First-principles data

DFT (PBEsol) run on α-cristobalite SiO2(101) with 4.9 single silanols per nm², band of the O-H stretch of OH bonded to Si (one mode per cell) at the reacting site before the step O-SiH3* + H2O → O-SiH2(OH)* + H2 (earlier: SiH3(NiPr2) binds at O-H and loses NiPr2 as HNiPr2), 1.6 nm² cell (remark: not checked against measurements) finished: infrared intensity (per cell, field normal to the surface) = 69 km/mol
r2SCAN-D4//ωB97X-D3(BJ) run on gas-phase dissociation SiMe3(CH2Ph) → SiMe3 + CH2Ph (remark: not checked against measurements) finished: bond dissociation energy at 0 K = 3.09 eV
DFT (r2SCAN) run on amorphous In-Zn-O with In:Zn = 2:1, O atom (neighbours In at 2.11 Å (which has 6 O), In at 2.20 Å (6 O), In at 2.22 Å (6 O), In at 2.58 Å (4 O); 2.79 Å from the defect) at an O vacancy holding one H (charge +1; as H on metal; the missing O was bonded to 3 In; nearest metals In at 2.0 Å, In at 2.1 Å, In at 2.8 Å, In at 3.3 Å and In at 3.7 Å) (remark: such values missed their lab check; a learned potential made the glass) finished: quadrupole coupling C_Q of ¹⁷O = -1.61 MHz, field-gradient asymmetry η = 0.61
LAK on r2SCAN geometries run on amorphous In-Ga-Zn oxide (In:Ga:Zn = 5:1:3), O atom (bonded to 1 In and 2 Ga; 3.19 Å from the defect) at interstitial H (charge +1; as a hydroxyl; nearest metals In at 2.3 Å, In at 2.5 Å, In at 2.6 Å, Ga at 2.6 Å and In at 3.2 Å) (remark: such values missed their lab check; a learned potential made the glass) finished: quadrupole coupling C_Q of ¹⁷O = 4.33 MHz